compound	symmetry	system	theory	remark	result
Cr2TeO6	-	(001) slab, about 9 Å thick	PBEsol+SOC	-	highest spin moment of any atom 2.776 μB; maximum magnitude of the site-projected orbital moment 0.038 μB
Zn2SiO4	I-42m	(100) surface, 11.8 Å film	DFT (LDA)	-	ionization potential 8.00 eV
MgY2HfO6	R3, no. 146	neutral hafnium interstitial (Hf_i), 40-atom cell	TPSSh	-	computed largest eigenvalue gap in the neighborhood of the Fermi level 3.757 eV; computed E_LUMO − E_HOMO 0.938 eV
TaNbO5	C2, no. 5	oxygen-site nitrogen (NO) (site 2 of 6), 10% N	DFT-HSE06	-	computed E_LUMO − E_HOMO 1.559 eV; total spin moment per cell 1 μB; highest spin moment of any atom 0.557 μB
ZrPtZnIn	F-43m, no. 216	-	SevenNet-l3i5 (machine-learned potential)	-	single-crystal elastic constant C11 106.4 GPa; single-crystal elastic constant C12 110.8 GPa; single-crystal elastic constant C44 32.19 GPa
MgAgZn2Se4	I-42m, no. 121	neutral silver-on-magnesium antisite (AgMg), 32-atom cell	DFT-r2SCAN	-	electronic DOS in a window of about ±0.4 eV centered on the Fermi energy 0.504 states/eV per atom
BaPd6Ge4	P-6m2, no. 187	-	SG4	-	electronic DOS in a window of about ±0.4 eV centered on the Fermi energy 0.445 states/eV per atom
MgCu2SbS4	I-42m	Au substituting for Cu, 1 in 8	rev-vdW-DF2	doubtful: the average over energy may be far from the value at the Fermi level itself, and can even change the other way	electronic DOS in a window of about ±0.4 eV centered on the Fermi energy 0.335 states/eV per atom
Pt9AuCu2	P4/mmm, no. 123	neutral platinum-site vacancy (VPt) (site 1 of 4), 48-atom cell, from the pure elements	DFT-PBEsol	-	defect formation energy 0.83 eV
CaZn11	I4_1/amd, no. 141	neutral zinc-site vacancy (VZn) (site 3 of 3), 24-atom cell, Ca-rich	r2SCAN+D3(BJ)-ATM	-	defect formation energy 0.70 eV
Zr2TiNbN4	P-6m2, no. 187	(11-20)-oriented surface, 7.6 Å film	DFT-HSE06	doubtful: it includes the strain energy of another functional's geometry	E_surf 2.47 J/m^2
MoIr3Al2	P4/mmm, no. 123	(110)-oriented surface, 12.2 Å film	MS-B86bl	-	work function φ 4.75 eV
V3C	Pnma, no. 62	(010)-oriented surface, 6.5 Å film	HISS	-	computed bandgap energy 0.00 eV
BeAg2SnSe4	I-42m	B substituting for Be, 1 in 4	DFT-HSE06	doubtful: it includes the strain energy of another functional's geometry	substitution energy 2.35 eV
TmVO4 (thulium orthovanadate)	I4_1/amd, no. 141	(110)-oriented surface, 5.0 Å film	DFT-PBEsol	-	highest spin moment of any atom 1.798 μB
MgTi	P4/nmm, no. 129	(101)-oriented surface, 13.7 Å film	DFT-PBEsol	-	E_surf 1.43 J/m^2
WMo3Se7Te	Pm	neutral Se vacancy (site 7 of 7), 24-atom cell	B1WC	-	computed largest eigenvalue gap in the neighborhood of the Fermi level 0.905 eV; computed E_LUMO − E_HOMO 0.905 eV
Ti2CoPd	P4/mmm	(110) surface, 7.9 Å film	DFT-r2SCAN	doubtful	computed bandgap energy 0.00 eV
CuNi5Sb2	I4/mmm, no. 139	-	DFT-r2SCAN	-	mean atomic volume 12.8 Å^3/atom
Pt2AuSn4	R-3m, no. 166	tin-site indium (InSn) (6-fold site), 1 in 16	DFT-r2SCAN	-	lattice parameter a 4.386 Å; c-axis lattice parameter 27.71 Å; doped-site bond distance d_avg, averaged over the 6 nearest neighbours 2.893 Å; relative variation of the volume per atom -0.292 %
Ni3CuAl3	R3m, no. 160	-	EAM (force field)	doubtful: it relaxed to a cell whose proportions differ from the given one's by over 8%	lowest zone-center optical phonon frequency (negative if imaginary) 41.69 cm-1
Co3CuAl4	P2/m, no. 10	-	MACE-MPA-0 (machine-learned potential)	without LO-TO splitting	highest-frequency Γ mode without LO–TO splitting 362 cm-1
Y3IrAl3SnGe	P3	neutral Y vacancy, 27-atom cell, from the pure elements	BEEF-vdW	doubtful: it includes the strain energy of another functional's geometry	defect formation energy 2.86 eV
FeSO4	Pmn21	neutral O vacancy (site 1 of 3), 24-atom cell	PBEsol+DMFT	not the ground state	highest long-lived on-site d-electron moment in the paramagnetic (PM) phase 3.886 μB; instantaneous d-shell moment (maximum over sites) 3.901 μB